Calculated properties

| Crystal | Space group | Case | Functional | Remark | Result | experiment |
|---|---|---|---|---|---|---|
| La2FeZnC | P4/mmm | - | r²SCAN | - | electronic density of states near the Fermi level (within about 0.4 eV) 0.620 states/eV per atom | - |
| tetragonal Cs$_{5}$HF$_{4}$ | I4/m | (1 1 0)-oriented surface, t$_{film}$ = 13.4 Å | r2SCAN+D3(BJ)-ATM+SOC | doubtful: it includes the strain energy of another functional's geometry | γ$_{surf}$ 0.28 J m⁻² | - |
| tetragonal BaAl$_{2}$Sn$_{2}$ | P4/nmm | - | r2SCAN+SOC | - | ΔH$_{f}$ -0.35 eV/atom | - |
| orthorhombic FeSn$_{2}$ | Fmmm | point defect $\mathrm{Cd_{Sn}}$ (site 2 of 2), 1/24 substitution | AM05 | - | electronic density of states near the Fermi level (within about 0.4 eV) 0.584 states/eV per atom; total spin moment per cell 0.000 Bohr magnetons; maximum atom-resolved spin moment 1.687 Bohr magnetons | - |
| MgY2AlN | P4/mmm | neutral Mg-on-Al antisite, 40-atom cell | r2SCAN+SOC | - | electronic density of states near the Fermi level (within about 0.4 eV) 0.242 states/eV per atom | - |
| tetragonal Hf$_{5}$MnFe$_{4}$ | P4/mmm | (1 1 0)-oriented surface, t$_{film}$ = 8.8 Å | HSE06 | doubtful: it includes the strain energy of another functional's geometry | γ$_{surf}$ 1.38 J m⁻² | - |
| hexagonal Hf$_{3}$PdCoCuAl$_{3}$ | P$\bar{6}$ | - | MACE-MPA-0 (machine-learned potential) | - | average volume per atom 16.4 A^3/atom | - |
| monoclinic CsHf$_{2}$Br$_{9}$ | P2/c | point defect $\mathrm{S_{Br}}$ (site 2 of 5), 1/36 substitution | vdW-DF-cx | - | calculated E$_{gap}$ (HOMO-LUMO) 0.507 eV | - |
| CuAsF5 | C2/c | - | HLE16 | not the ground state | magnetization M 0.00 μB per atom | - |
| Au4Cu4In | I4/m | (100) surface, 4.0 Å film | PBEsol | - | calculated band gap E$_{g}$ 0.00 eV | - |
| 1T-TiS$_{2}$ | P$\bar{3}$m1 | point defect $\mathrm{Cr_{Ti}}$, 1/9 substitution | PBE0 | doubtful: the moment doesn't fit the electron count, so bands are partly filled on this k-mesh | calculated largest spacing between adjacent energy levels near the Fermi level 0.758 eV; calculated E$_{gap}$ (HOMO-LUMO) 0.000 eV; total spin moment per cell 2.75 Bohr magnetons; maximum atom-resolved spin moment 2.923 Bohr magnetons | undoped TiS2 (1T, P-3m1): band gap = 0.17 eV |
| Mg2Ni3In | P63/mmc | (11-20) surface, 7.6 Å film | LDA | - | electronic density of states near the Fermi level (within about 0.2 eV) 0.655 states/eV per atom | - |
| orthorhombic Rb$_{2}$LiVS$_{4}$ | Fddd | (0 1 0)-oriented surface, t$_{film}$ = 6.5 Å | LDA | doubtful: it includes the strain energy of another functional's geometry | γ$_{surf}$ 0.24 J m⁻² | - |
| Cu2AsSe2S | Cmc21 | - | PBEsol | - | calculated band gap E$_{g}$ 0.00 eV | - |
| tetragonal Ta$_{4}$Pt | I4/m | (1 0 0)-oriented surface, t$_{film}$ = 7.1 Å | HSE06 | - | calculated band gap E$_{g}$ 0.00 eV | - |
| InGa7P6As2 | Cm | Al substituting for Ga (site 4 of 7), 7.14% Al | HSE06 | - | calculated largest spacing between adjacent energy levels near the Fermi level 1.938 eV; calculated E$_{gap}$ (HOMO-LUMO) 1.938 eV | - |
| D0c Pt$_{3}$Al | - | point defect $\mathrm{Co_{Al}}$, 1/8 substitution | LDA | - | electronic density of states near the Fermi level (within about 0.4 eV) 0.688 states/eV per atom; near-E$_{F}$ spin polarization -17.50 %; maximum atom-resolved spin moment 2.150 Bohr magnetons | - |
| AlB2-type TaB$_{2}$ | P6/mmm | - | WC | - | calculated band gap E$_{g}$ 0.00 eV | band gap = 0 eV (metallic, no gap) |
| C15 TaCr$_{2}$ | - | point defect $\mathrm{Mo_{Cr}}$, 1/16 substitution | rSCAN | - | electronic density of states near the Fermi level (within about 0.4 eV) 0.979 states/eV per atom | - |
| orthorhombic Ag$_{3}$In | Pmmn | (0 0 1)-oriented surface, t$_{film}$ = 5.1 Å | r²SCAN | - | electronic density of states near the Fermi level (within about 0.2 eV) 0.343 states/eV per atom | - |
| monoclinic WSeTe | C2/m | - | HSE06+D3(BJ) | - | electronic density of states near the Fermi level (within about 0.2 eV) 0.172 states/eV per atom | - |
| Si$_{2}$Te | - | point defect $\mathrm{V_{Si}}^{0}$ (next to 4 Si) in a sheet, 24-atom supercell, Si-rich conditions | HSE06 | doubtful: it includes the strain energy of another functional's geometry | ΔE$_{f}$ 3.01 eV | - |
| monoclinic Y$_{2}$Pt$_{3}$PdCd$_{2}$ | Cm | - | r²SCAN | - | average volume per atom 20.0 A^3/atom | - |
| GaBNP | P3m1 | - | LDA | - | calculated largest spacing between adjacent energy levels near the Fermi level 0.517 eV; calculated E$_{gap}$ (HOMO-LUMO) 0.517 eV | - |
| tetragonal BaScAs | P4/nmm | - | HSE06 | doubtful: it includes the strain energy of another functional's geometry | ΔH$_{f}$ -1.07 eV/atom | - |
| hexagonal MgYTl | P$\bar{6}$2m | (10$\bar{1}$0)-oriented surface, t$_{film}$ = 19.4 Å | SevenNet-0 (machine-learned potential) | - | γ$_{surf}$ 0.81 J m⁻² | - |
| tetragonal MgLaIrGe$_{2}$ | I$\bar{4}$m2 | (1 0 0)-oriented surface, t$_{film}$ = 8.3 Å | HSE06 | - | electronic density of states near the Fermi level (within about 0.2 eV) 0.489 states/eV per atom | - |
| tetragonal Ba$_{2}$Mg$_{4}$GaSn$_{3}$ | P$\bar{4}$m2 | point defect $\mathrm{V_{Mg}}^{0}$ (site 3 of 3), simulation box of 30 atoms | PBEsol | - | electronic density of states near the Fermi level (within about 0.4 eV) 0.425 states/eV per atom | - |
| hexagonal Y$_{2}$Cu$_{2}$Te | P$\bar{6}$m2 | - | r²SCAN | - | electronic density of states near the Fermi level (within about 0.4 eV) 0.612 states/eV per atom | - |
| SrLa2Ni9 | R-3m | neutral Ni vacancy (site 2 of 3), 36-atom cell, from the pure elements | PBEsol | - | ΔE$_{f}$ 0.63 eV | - |
| α′-CoFe | - | point defect $\mathrm{Ir_{Co}}$, 1/16 substitution | MACE-MPA-0 (machine-learned potential) | - | substitutional energy 0.32 eV | - |
| rhombohedral Pd$_{2}$AgB | R3m | point defect $\mathrm{V_{Ag}}^{0}$, 28-atom simulation cell, with respect to the elemental phases | r²SCAN | - | ΔE$_{f}$ 1.15 eV | - |